Simulation summary

| compound | space group | case | method | remark | formation energy [eV] |
|---|---|---|---|---|---|
| Cr2CuO4 | Fd-3m | neutral oxygen interstitial (O_i), 28-atom simulation cell, with respect to the elemental phases | DFT (PBEsol) | - | 1.96 |
| BaMnPF | P4/nmm | neutral P interstitial, 32-atom cell, from the pure elements | HSE06 hybrid DFT | doubtful: it includes the strain energy of another functional's geometry | 2.66 |
| Mg2AgGeTe4 | I-42m | neutral Ag vacancy, 32-atom cell, from the pure elements | OFR2 | doubtful: it includes the strain energy of another functional's geometry | 0.15 |
| Pd3Cu5 | Cmmm | neutral Cu vacancy (site 3 of 3), 32-atom cell, Pd-rich | DFT (PBEsol) | - | 1.27 |
| AsCaHMn | P4/nmm | neutral hydrogen vacancy (VH), 32-atom simulation cell, with respect to the elemental phases | DFT-LDA | doubtful: it includes the strain energy of another functional's geometry | 0.91 |
| MgO8Rh3Zn2 | R-3m | neutral oxygen vacancy (VO) (next to 3 Rh and 1 Zn), 28-atom simulation cell, with respect to the elemental phases | SevenNet-l3i5 (machine-learned potential) | - | 3.01 |
| Ge4NbNi3Ti4 | Pm | neutral nickel vacancy (VNi) (3-fold site), 24-atom simulation cell, with respect to the elemental phases | AM05 | doubtful: it includes the strain energy of another functional's geometry | 2.09 |
| SrLaO | P-1 | neutral La vacancy (site 2 of 2), 36-atom cell, from the pure elements | vdW-DF2 | doubtful: it includes the strain energy of another functional's geometry | 2.39 |
| YGa2AlN4 | Pmm2 | neutral Ga vacancy, 32-atom cell, from the pure elements | DFT-LDA | doubtful: it includes the strain energy of another functional's geometry | 7.22 |
| Al | - | neutral interstitial nitrogen atom (N_i), 27-atom simulation cell, with respect to the elemental phases | DFT (PBEsol) | doubtful | -1.10 |
| CsAgO | I4/mmm | neutral O interstitial, 36-atom cell, from the pure elements | r2SCAN meta-GGA | - | 0.14 |
| La3OZn | Imma | neutral lanthanum vacancy (VLa) (13-fold site), 30-atom simulation cell, with respect to the elemental phases | DFT-LDA | doubtful: it includes the strain energy of another functional's geometry | 1.80 |